Computed values

[r²SCAN with the RPA's correction] Fe2Ge2Ho [I4/mmm], neutral Fe vacancy (V_Fe): iron vacancy energy E_vac with the random-phase approximation (RPA) correction = 1.35 eV